| Formula | Symmetry | Case | Theory | Remark | Result |
|---|---|---|---|---|---|
| Be₃Hg₂ZnTe₆ | P3m1 | - | HSE06 | - | energy of formation -0.35 eV/atom |
| Hf₂NbC₂ | R-3m | - | PET-OMAD-S (machine-learned potential) | - | bulk modulus 181 GPa |
| Nb₂MoW | Imm2 | - | r2SCAN+rVV10 | - | volume 16.6 Å³/atom |
| Na₂LiNb₃O₆ | Cm | - | r2SCAN | - | hole mass (harmonic mean over directions) 0.725 m_e; highest zone-centre vibration of the computed cell 637.5 cm⁻¹; energy of mixing from LiNbO2 and NaNbO2 in the R3m structure 18.40 meV/atom |
| ReMo₂S₄SeTe | Cm | - | r2SCAN+D3(BJ) | - | density 6.752 g/cm³; mean distance to the nearest neighbour 2.432 Å; lattice constant a 12.97 Å; lattice constant b 3.246 Å; lattice constant c 9.929 Å; β of the conventional cell 123.0 ° |
| Ca₂LaNbO₆ | C2/m | - | r2SCAN+D3(BJ)-ATM | - | mean electron mass 0.93 m_e |
| HfAg2Au | I4/mmm | - | WC | - | lowest optical phonon at the zone centre (negative if imaginary) 109.5 cm⁻¹ |
| Ca₄ScGa₅O₁₃ | I-4 | - | r2SCAN | - | mean distance to the nearest neighbour 1.934 Å; mean distance from Sc to its 4 nearest neighbours 2.004 Å; mean distance from Ga to its 4 nearest neighbours 1.838 Å |
| CuIn₄AlSe₈ | P-42m | - | PET-OMat-S (machine-learned potential) | - | bulk modulus 28 GPa |
| VSn₂S₃Se₃ | R3 | under biaxial strain of +2.4% in the (0001) plane, other dimensions fixed | optB86b-vdW | - | density of states within about 0.2 eV of the Fermi level 0.300 states/eV per atom |
| Ta2Se | P4/nmm | +1% biaxial strain in the (001) plane | SCAN+rVV10 | - | density of states within about 0.2 eV of the Fermi level 0.566 states/eV per atom; energy relative to the unstrained cell 3.745 meV/atom; mean in-plane stress, positive in tension 3.402 GPa |
| V₄NiPd | Cmmm | under biaxial strain of +3% in the (001) plane, other dimensions fixed | r2SCAN | - | density of states within about 0.2 eV of the Fermi level 1.093 states/eV per atom; energy relative to the unstrained cell 29.83 meV/atom; mean in-plane stress, positive in tension 11.41 GPa |
| SrMgIn₂ | Fm-3m | - | PBEsol | without LO-TO splitting | top optical phonon 151 cm-1 |
| CsRhTe₂ | R-3m | - | BEEF-vdW | - | volume 32.3 Å³/atom |
| Mg₂GaBiO₆ | R3 | (10-10)-plane biaxial strain: -1.5% | r2SCAN | - | lattice constant c 13.73 Å; density 6.550 g/cm³; mean distance to the nearest neighbour 1.985 Å; shortest distance from Mg to its first shell of neighbours 2.001 Å; longest distance from Mg to its first shell of neighbours 2.157 Å; strain normal to the (10-10) plane 1.146 % |
| TiMo7 | P4/mmm | -1% biaxial strain in the (001) plane | r2SCAN+rVV10 | - | calculated band gap 0.00 eV |
| MgCdO₂ | R3m | - | MVS | - | mean electron mass 0.27 m_e |
| Al₃NPAs | Imm2 | uniaxially strained by -1% along [010] | LAK | - | calculated band gap 0.93 eV |
| Ta5Pt | Cmmm | - | PBEsol | - | elastic Debye temperature 280.1 K |
| AuAlF₆ | R-3 | - | SOGGA11 | doubtful: a missing or small moment may come from starting with too little spin, or none | density of states within about 0.2 eV of the Fermi level 1.190 states/eV per atom |
| GeVTe3 | R-3 | - | r2SCAN | - | largest spin moment on one atom 2.097 μB |
| PtPd2Au | P4/mmm | on the lattice of PtPd2Cu | r2SCAN-L | - | density of states within about 0.2 eV of the Fermi level 1.114 states/eV per atom; mean Fermi velocity 3.532 10⁵ m/s |
| Ti₄ZrN₄ | I4/m | (001)-plane biaxial strain: -3% | r2SCAN+SOC | - | calculated band gap 0.00 eV |
| Cs₂KRbS₂ | P-4m2 | - | HSE06 | - | volume 41.4 Å³/atom |